| formula | functional | remark | result |
|---|---|---|---|
| amorphous Si0.69P0.21Sr0.1O2.005 | r²SCAN+rVV10 | a learned potential made the glass; the cells have voids | mean Born charge (O) -1.60 e; mean Born charge (P) 3.39 e; mean Born charge (Si) 3.24 e; mean Born charge (Sr) 2.46 e |
| amorphous Ge27Se50Te23 | r²SCAN+rVV10 | a learned potential made the glass | electronic dielectric constant 7.91; static dielectric constant 12.2 |